Simulation summary

Crystal	Space group	System	Theory	Remark	Magnetic moment [Bohr magnetons per atom]
Fe4AsPCl2	#99	+3% biaxial strain in the (001) plane, other dimensions held	PBE+D3(BJ)	-	1.1
MgCoAu	#38	-	PBE	-	0.5
CsFeGeO4	P63	-	r²SCAN	-	0.0
Ba2TiMnSb4	#119	+0.75% shear strain between [110] and [001]	PBE	doubtful	0.4
Mn6IrCoN2	Fm-3m	-	PW91	-	1.3
Bi2MnFeO6	R3	+1.5% biaxial strain in the (0001) plane	PBEsol	-	0.7
ZnNi2O4	#74	-2.25% uniaxial strain along [100], other dimensions held	PBE	-	0.1
Au4Co2Pd3Sb3	#156	-	r²SCAN	-	0.3
CaVO3	#221	on the lattice of CaSnO3	PBE	-	0.2
Hf2Ta2Mo5Cr3	#194	-	PBE	-	0.0
Mo2VReS8	#187	+2% biaxial strain in the (0001) plane	vdW-DF-C09	-	0.1
CrFe3O6	#146	on the lattice of TiFe3O6	PBE	-	0.8